First-principles data

| Formula | System | Functional | Remark | Change in electron Schottky barrier height on polarization reversal (P away from minus toward the electrode) [eV] |
|---|---|---|---|---|
| short-circuited Pd(111)/Hf₀.₅Zr₀.₅O₂(111)/Pd(111) capacitor with the film in the ferroelectric Pca2_1 phase | thickness = 6 cation planes, ordered alloy configuration, misfit strain applied to the fcc Pd electrodes, abrupt interfaces and a single domain assumed, polarization w.r.t. nonpolar cubic fluorite | PBEsol with a finer k-mesh on r2SCAN+rVV10 geometries | the same calculation in r2SCAN+rVV10 missed its lab check; includes any change in the interface's bonding | 0.15 |
| parallel-plate capacitor of wurtzite-type Al₀.₆₇Sc₀.₃₃N(0001) with both Pt(111) plates grounded | 12 cation layers thick, ordered alloy with minority cations in zigzag chains, fcc Pt strained to match the film, abrupt interfaces, single domain | RPBE on r2SCAN+rVV10 geometries | the same calculation in r2SCAN+rVV10 missed its lab check; includes any change in the interface's bonding | -0.31 |